Calculated properties

* K2MgNiF6 [Fm-3m]: r2SCAN+U largest atomic magnetic moment 1.76 Bohr magnetons, spontaneous magnetization 0.00 T, energy gain of the FM state over the most stable alternative spin configuration -0.8 meV per magnetic atom
* Cu12Ga3Ge [P4/mmm]: r2SCAN computed energy band gap 0.00 eV